First-principles data

compound & functional & remark & self-interstitial formation energy in Rh [eV] \\
\hline
Rh self-diffusion along the Σ5 (001) twist grain boundary in fcc Rh & r2SCAN meta-GGA & this method missed its lab check; may depend on the cell's width & 1.67 \\